- B4 magnesium selenide: PET-MAD-S 1.6 (machine-learned potential) mean atomic volume 26.4 Å3/atom
- Ti<sub>2</sub>Ru<sub>2</sub>CN (Imm2, No. 44): HSE12s+SOC near-Fermi-level density of states (DOS, window half-width ≈ 0.2 eV) 0.459 states/eV per atom
- CaAlSi (P4/nmm, No. 129): r2SCAN ρ × λ parallel to the c axis 21.33 10⁻¹⁶ Ω m²
- Cd<sub>2</sub>Sn<sub>2</sub>SSe<sub>2</sub>Te (Pmm2, No. 25): HSE06 mean atomic volume 25.7 Å3/atom
- Mo<sub>2</sub>Al<sub>3</sub> (Fdd2, No. 43), keeping the Nb<sub>2</sub>Al<sub>3</sub> lattice: MS2 near-Fermi-level density of states (DOS, window half-width ≈ 0.2 eV) 0.719 states/eV per atom
- Sr<sub>2</sub>CuN<sub>2</sub> (I4/mmm, No. 139): r2SCAN intrinsic resistivity at 300 K 34.0 μΩ cm
- Hg<sub>2</sub>BC<sub>2</sub> (I4/mmm, No. 139): r2SCAN mean atomic volume 14.1 Å3/atom
- MgAuZn2 (P4/mmm): vdW-DF-cx formation enthalpy -0.25 eV atom⁻¹
- NiAgCu<sub>3</sub> (Imm2, No. 44): PBEsol lowest Γ-point phonon frequency excluding acoustic modes (imaginary reported as negative) 102.8 cm-1
- gallium niobate (F-43m, No. 216): r2SCAN theoretical E<sub>g</sub>^dir 5.634 eV
- AlBNP (Pmm2), +1.2% uniaxial strain along [001]: PET-MAD-S 1.6 (machine-learned potential) (remark: doubtful: it relaxed to a cell whose proportions differ from the given one's by over 8%) total energy per atom referenced to zero strain 1.090 meV per atom, σ (uniaxial, tension positive) 2.456 GPa
- PbSi5C6 (P-4m2): PBEsol (remark: doubtful) total (electronic + ionic) dielectric constant 12.3